Calculated properties

DFT-r2SCAN gives the (2 1 1) surface plane of ZrAu2Zn (Fm-3m) a work function of 4.17 eV. r2SCAN+rVV10 gives sodium orthotantalate (Na3TaO4) (C2/c) a ΔE_f of -2.55 eV/atom. r2SCAN+rVV10 predicts that the (1 1 0) surface plane of Cs2YbI4 (I4/mmm) (remark: may be polar) has a surface energy per unit area of 0.40 J m⁻². HSE06, with the vacuum from r2SCAN+rVV10 gives the (001) surface of TlCuAl2Te4 (I-4m2) an IP_HSE06 of 3.85 eV and an E_vac − E_CBM (HSE06, most stable face) of 2.59 eV. DFT-r2SCAN gives Th4CuAl7 (P-6m2) an average volume per atom of 23.1 Å^3/atom. DFT-HSE06 gives ThAlCN (P6_3mc) a computed direct band gap of 2.48 eV. DD-RSH-CAM with spin-orbit coupling gives Ag2CdIn2S5 (P2_1) a computed bandgap of 2.09 eV. the learned potential PET-MAD (on structures that it relaxed and DFT didn't) gives Cd2AsCl2 (P2_1/c) (ion: Cl, by: vacancy) a chlorine vacancy migration energy E_m (machine-learning interatomic potential) of 0.23 eV and a 3D percolation barrier for chlorine vacancy hopping, computed with a machine-learning force field (MLFF) of 0.54 eV.